First-principles data

| formula | space group | system | theory | result |
|---|---|---|---|---|
| GeSiC2 | #115 | under an applied pressure of 2 GPa | GGA-PBEsol | lowest optical phonon at the zone centre (negative if imaginary) 282.8 cm⁻¹; mean electronic relative permittivity 7.536; mean lattice thermal conductivity at 300 K 230.6 W/(m K); lattice thermal conductivity across the c axis at 300 K 250.7 W/(m K); lattice thermal conductivity along the c axis at 300 K 190.4 W/(m K); mean lattice thermal conductivity at 300 K with a single isotope of each element 361.2 W/(m K) |
| CaMg2P2 | P-3m1 | - | GGA-PBEsol | volume 21 Å³ per atom |
| ZrW2S2Se4 | #164 | - | optB88-vdW | formation energy -0.7 eV per atom |
| Cs2Pd2CoS4 | Fmmm | - | r²SCAN+rVV10 | formation energy -0.9 eV per atom |